crystal	symmetry	system	method	remark	result
an isolated pair of neutral Be and Hg atoms	-	lowest electronic state found, relative to the separate atoms	scalar-relativistic CCSD(T)	not checked against measurements	interaction energy ΔE_int at 0.5 Å 536.0 eV; interaction energy ΔE_int at 0.6 Å 312.7 eV; interaction energy ΔE_int at 0.7 Å 192.6 eV; interaction energy ΔE_int at 0.8 Å 119.9 eV; interaction energy ΔE_int at 0.9 Å 75.25 eV; interaction energy ΔE_int at 1 Å 48.50 eV
α-cristobalite SiO2(101) with 4.9 single silanols per nm²	-	surface Si atom (bonded to 3 O, and to S of the adsorbate; 1.2 Å below the adsorbate-free surface's top heavy atom) beside adsorbed atomic S, coverage 0.61 per nm²	HSE06 ΔSCF on r2SCAN+rVV10 geometries	its lab check passed, but had no case like this; at best metastable, as a reacted form is lower; a bond of the surface opens	Si 2p3/2 binding energy (referenced to the vacuum level of the adsorbate-free surface, calibrated to one measured line) 108.27 eV; Si 2p3/2 binding energy shift relative to the substrate peak -0.42 eV
gaseous AlI3	-	name: aluminium triiodide	r2SCAN-D4//ωB97X-D3(BJ)	not checked against measurements	vertical electron affinity 0.53 eV; adiabatic electron affinity EA_ad 1.88 eV; vertical detachment energy of the anion 2.74 eV
gaseous Et2S	-	name: diethyl sulfide	ωB97M-V without VV10//ωB97X-D3(BJ)	-	dipole moment 1.64 D
4H-SiC	P6_3mc	oxygen interstitial, 4H polytype, -2 charge state, defect concentration 1×10²⁰ cm⁻³, free-carrier scattering neglected, directionally averaged	HSE06 (partly with r2SCAN force constants) + T-matrix and Boltzmann transport	the same calculation in r2SCAN missed its lab check on dopants that give free carriers; the defect's scattering is probably a little low	lattice contribution to thermal conductivity at 300 K including boundary scattering with L_b = 20 nm 27.0 W m⁻¹ K⁻¹; lattice contribution to thermal conductivity at 300 K including boundary scattering with L_b = 100 nm 63.7 W m⁻¹ K⁻¹; lattice contribution to thermal conductivity at 300 K including boundary scattering with L_b = 1000 nm 139 W m⁻¹ K⁻¹
the aqueous cleavage of the Si-O bond of Si(OH)2-O in the ring Si(OH)2O(Si(OH)2O)2 (a cluster model of strained SiO2) by acid hydrolysis with H3O⁺	-	3 further explicit waters, etchant at 1 mol/L, an alternative to the lowest path found, associative path	ωB97M-V/C-PCM//B3LYP-D4	this method missed its lab check; probably too high, as the hydronium must stay beside the bond	maximum Gibbs energy rise from the reactants or any minimum to a later transition state at 25 °C 92.1 kJ mol⁻¹
isolated neutral Si–Ca diatomic system	-	lowest-lying state found, central collision (b = 0), energy in the centre-of-mass frame	scalar-relativistic r2SCAN	not checked against measurements	internuclear separation at closest approach for E = 1 eV 1.968 Å; internuclear separation at closest approach for E = 3 eV 1.780 Å; internuclear separation at closest approach for E = 10 eV 1.486 Å; internuclear separation at closest approach for E = 30 eV 1.223 Å; internuclear separation at closest approach for E = 100 eV 0.948 Å; internuclear separation at closest approach for E = 300 eV 0.665 Å
surface reaction CH3N(C)CH2_ads → CH3N(C)CH_ads + H_ads on single-crystal Ru(0001)	-	-	rev-vdW-DF2	not checked against measurements	reaction energy at infinite separation of the adsorbed species -0.03 eV
the gas-phase reaction Mg(acac)2(OMe2) → Mg(acac)2 + Me2O	-	acac: acetylacetonato	ωB97M-V//PBE0-D3(BJ)	not checked against measurements	BDE_298 45.2 kJ mol⁻¹; Gibbs free energy of reaction at 298 K and 1 bar 2 kJ mol⁻¹; Gibbs free energy of reaction at 500 K and 1 bar -29 kJ mol⁻¹; Gibbs free energy of reaction at 700 K and 1 bar -60 kJ mol⁻¹
Cl substituting for Ni at the (101) twin boundary in MnP-type NiSi	-	0.99 solute atoms per nm²	PBEsol + Landauer transport	the same calculation in r2SCAN missed its lab check on pure metals' clean boundaries; a lower structure may exist; may not be converged	segregation-induced change in GB specific resistance -0.010 fΩ m²; specific resistance 1.60 fΩ m²; mean electron reflection probability 50.2 %; Landauer–Büttiker conductance per unit area 0.3145 ×10¹⁵ S/m²
bare Si(100) slab with p(2×2) dimer buckling	-	C atom (in C2F3O2; bonded to 3 F and C) of reacted CF3COOH (split into C2F3O2 (on Si) and H (on Si)), coverage = 0.85/nm2	r2SCAN ΔSCF on r2SCAN+rVV10 geometries	other products may be lower; less sure, as electrons probably drifted into a level that the hole pulls down	C 1s binding energy (referenced to the vacuum level of the adsorbate-free surface, calibrated to one measured line) 296.56 eV
CoSi2	Fm-3m	off-center Hf on Co's site	DFT (r2SCAN)	not checked against measurements	defect formation energy relative to the lowest-energy Hf site at the Co-rich limit where a native defect becomes spontaneous 2.01 eV; defect formation energy relative to the lowest-energy Hf site at the Si-rich limit where a native defect becomes spontaneous 1.07 eV; formation energy relative to the most stable Hf site, at the midpoint of the chemical potential range 1.54 eV
gaseous Nb(OH)2⁻	-	triplet, anion of: dihydroxoniobium	r2SCAN-D4//ωB97X-D3(BJ)	the singlet is spin-contaminated, so the true gap is probably about twice this	S–T gap E_singlet − E_triplet (without ZPVE) 0.10 eV
gaseous SiF2(NiPr2)⁺	-	singlet, cation of: (diisopropylamido)difluorosilicon	ωB97X-D3(BJ)	-	zero point energy (ZPE) 5.511 eV
gaseous Mo(NtBu)2(NMe2)2	-	name: bis(tert-butylimido)bis(dimethylamido)molybdenum	binary-encounter-Bethe (BEB) theory on Hartree-Fock orbitals with an ωB97M-V threshold	not checked against measurements; Hartree-Fock's electronic state may differ from DFT's	total electron impact ionisation cross-section at 50 eV 41.8 Å²; total electron impact ionisation cross-section at 70 eV 44.7 Å²; total electron impact ionisation cross-section at 100 eV 43.8 Å²; total electron impact ionisation cross-section at 200 eV 35.0 Å²; total electron impact ionisation cross-section at 500 eV 20.6 Å²; total electron impact ionisation cross-section at 1000 eV 12.5 Å²
a free-standing (101) film of 8 cation layers cut from polar orthorhombic (Pca21) HfO2	-	polar axis c, with 2 × (F⁻ added on the positive face and O replaced by F on the negative face) per 36 Å² cell	r2SCAN on r2SCAN+rVV10 geometries	not checked against measurements	total energy of the corresponding bulk phase relative to the bulk m-phase (P21/c) 61.7 meV per cation
(111) BaF2	-	reaction Ba* + 2 F* + Hacac(g) → Ba vacancy + BaF(acac)(g) + HF(g) at a top Ba atom (originally bonded to 7 F), 1.48 nm² surface cell	HSE06-D3(BJ)//r2SCAN+rVV10	r2SCAN+rVV10 missed its lab check on which materials etch	overall reaction energy, normalized per atom removed 5.56 eV
breaking of the Si-Ge bond in a cluster model of SiGe, SiH(OH)2-GeH3, on reaction with F⁻ in the aqueous phase	-	3 additional explicit H₂O, etchant at 1 mol L⁻¹, associative reaction path	PBE0-D3(BJ)/SMD//B3LYP-D4	this method missed its lab check	G_rel of the reactant complex (RC) at 25 °C, with the infinitely separated reactants set to zero 8.3 kJ mol⁻¹; activation free energy from the separated reactants to the first transition state (Si–F bond formation) at 25 °C 45.7 kJ mol⁻¹; Gibbs energy change from the separated reactants to the first intermediate (adduct) at 25 °C 32.8 kJ mol⁻¹; ΔG(IM2) relative to isolated reactants (bond cleaved, new group on central atom, T = 25 °C) 3.5 kJ mol⁻¹; Gibbs free energy of TS3 (H transfer) relative to the separated reactants at 25 °C 11.0 kJ mol⁻¹; Gibbs free energy of the product complex relative to the separated reactants at 25 °C -58.1 kJ mol⁻¹
fcc Rh(111) / one sheet of h-BN / fcc Rh(111) junction	-	listed from the bottom up, matched at 13:16:13 surface cells, strained by up to 1.8%, each crystal's close-packed rows turned from the last one's by 14° then 14°, the two leads aligned, taking the sheet's zigzag rows	rev-vdW-DF2	the same calculation in r2SCAN missed its lab check; an idealized interface; a layer is distorted or partly rebuilt	work of adhesion (between the h-BN and the upper Rh) 0.74 J/m²
gas-phase dissociation MgMe2⁻ → MgMe⁻ + CH3	-	-	ωB97M-V//ωB97X-D3(BJ)	not checked against measurements; the ion is at best metastable	energy of dissociation at 0 K 1.89 eV
the gas-phase dissociation InCl3(AsH3) → InCl3 + AsH3	-	-	CCSD(T)//ωB97X-D3(BJ)	not checked against measurements	BDE at 0 K 0.57 eV
clean β-Si3N4(0001) surface	-	O atom (bonded to 2 Si of the surface) of adsorbed atomic O, coverage = 0.67/nm2	r2SCAN ΔSCF on r2SCAN+rVV10 geometries	not checked against measurements; the surface is metastable, as it has a lower form; a bond of the surface opens	O 1s binding energy shift relative to O bonded to 2 H in gas-phase H2O -2.65 eV; O 1s BE shift, initial-state part (reference: O bonded to 2 H in gas-phase H2O) 0.76 eV; final-state relaxation contribution to the O 1s chemical shift from oxygen bonded to 2 hydrogen atoms in the free H2O molecule -3.41 eV
amorphous-phase HfAl2O5	-	reaction Al-O + NH3 → Al-NH2 + H-O of one molecule with one Al-O bond, one representative site: d(Al–O) = 1.79 Å, attacked Al neighbors 4 O, leaving O neighbors 1 Al + 2 Hf, ∠Al–O–X = 120°, 128° from this bond	r2SCAN on r2SCAN+rVV10 geometries	barely checked against measurements; a learned potential made the glass; other bonds change too; probably about 0.2 eV too low, to judge by coupled cluster on molecules; the search is unsure in glasses with a metal; the attacked bond doesn't fully break; a higher saddle may lie on the way	energy of the activated complex relative to the free gas and the bare glass 2.94 eV
InGaZnO4 with an amorphous structure	-	Zn atom (bonded to 4 O; 2.82 Å from the defect) at interstitial H (charge +1; as a hydroxyl; nearest metals Ga at 2.4 Å, Zn at 2.4 Å, Zn at 2.5 Å, Zn at 2.8 Å and Ga at 2.9 Å)	DFT (r2SCAN)	not checked against measurements; a learned potential made the glass; without the cell's charged background, about 0.2 eV higher per unit of positive charge; with the core hole its sign may differ	Zn 1s binding energy shift without final-state effects, relative to the Zn average in the defect-free film -0.43 eV; initial-state Zn 1s core-level binding energy shift relative to the same atom in the defect-free structure 0.07 eV